DFT results

[GGA-PBEsol] rhombohedral ZrTi2Hf2N5 in No. 160: ΔE_f = -1.94 eV/atom
[mBJ] CaMgSnO4 in I4mm: calculated bandgap energy = 4.11 eV